DFT results

Ga3 In4 P7 (R3m)
functional: DFT-PBEsol
remark: doubtful
static relative permittivity: 14.0

Fr1 I2 K1 (R-3m), (0001) plane strained biaxially by +3%, remaining dimensions unchanged
functional: DFT-r2SCAN
static relative permittivity: 5.9

Be1 Te2 Zn1 (Pmc2_1)
functional: DFT-r2SCAN
static relative permittivity: 9.2

Ga1 In2 N5 Y2 (R-3m)
functional: DFT-PBEsol
static relative permittivity: 45.9

Al1 Ga3 O8 Zn2 (R-3m), ε_biax = -1.5% in the (0001) plane
functional: DFT-PBEsol
static relative permittivity: 10.2

Ba2 Cd1 Mg1 Se6 Zn2 (C2/m), ε_biax = -0.8% in the (010) plane
functional: DFT-r2SCAN
static relative permittivity: 15.1

Ca3 Ge1 O8 Sr3 (C2/m), ε_biax = +3% in the (001) plane
functional: DFT-PBEsol
static relative permittivity: 22.3

Cs1 Sc1 Se2 (R-3m)
functional: DFT-PBEsol
static relative permittivity: 15.9